DFT results

An ultrathin sheet of rhombohedral ordered AlSe<sub>0.5</sub>S<sub>0.5</sub> (space group R3m, no. 160) (layer count 3) was studied in PBE+rVV10L (remark: doubtful), where its electron affinity (EA) equals 4.12 eV.
A Bi-for-Hf substitution (site 4 of 5) in trigonal HfSSe (space group P3m1, no. 156) (1 out of 15) was studied in optB88-vdW (remark: doubtful: it includes the strain energy of another functional's geometry), where its ΔE<sub>sub</sub> equals 4.29 eV.
trigonal Al<sub>4</sub>In<sub>4</sub>N<sub>12</sub>ScY<sub>3</sub> (space group P3m1, no. 156) was studied in GGA-PBEsol, where its bulk modulus equals 194 GPa.
A (001)-oriented slab of Al<sub>4</sub>Ti (around 10 Å thick, {310} surface in the parent cubic setting, substitutional Ga on the outermost Al sites) was studied in GGA-PBE, where its electronic density of states near the Fermi level (within about 0.2 eV) equals 0.645 states/eV per atom.
Within GGA-PBE, the rhombohedral NbSi<sub>2</sub>Zr (11-20) surface (space group R-3m, no. 166) (5.6-Å-thick slab) is found to have an electronic density of states near the Fermi level (within about 0.2 eV) of 0.778 states/eV per atom.
A Ga-for-Al substitution in antiperovskite AlCSc<sub>3</sub> (12.5% Ga doping) was studied in GGA-PBEsol, where its electronic density of states near the Fermi level (within about 0.4 eV) equals 0.360 states/eV per atom.
cubic Ga<sub>3</sub>Te<sub>4</sub> (space group Fd-3m, no. 227) was studied in r²SCAN, where its electronic density of states near the Fermi level (within about 0.4 eV) equals 0.282 states/eV per atom.
trigonal ordered Sn<sub>0.5</sub>Ge<sub>0.5</sub> (space group P3m1, no. 156) was studied in GGA-PBEsol, where its unit-cell parameter a equals 4.309 Å and its lattice parameter c equals 14.22 Å.
Within MACE-MPA-0 (machine-learned potential), the tetragonal GdN<sub>2</sub>Y (110) surface (space group P4/mmm, no. 123) (4.9-Å-thick slab) is found to have a surface energy per unit area of 0.90 J/m2.
Within GGA-PBEsol, IrNi3GeSi3 (space group Pm) is found to have an electronic density of states near the Fermi level (within about 0.4 eV) of 0.287 states/eV per atom.
Within PW91, the beta-silicon nitride (0001) surface (space group P6<sub>3</sub>/m, no. 176) (7.3-Å-thick slab) is found to have an electron affinity (EA) of 3.94 eV. When Si3N4 (amorphous) is measured, the electron affinity is 2.1 eV.
orthorhombic GaScTe<sub>2</sub>Zr<sub>5</sub> (space group Amm2, no. 38) was studied in r²SCAN, where its calculated density equals 6.981 g/cm³, its ⟨d<sub>NN</sub>⟩ equals 2.851 Å, its unit-cell parameter a equals 3.943 Å, its cell length b equals 13.17 Å, its lattice parameter c equals 7.569 Å and its average nearest-neighbor distance around Sc (CN = 11) equals 3.122 Å.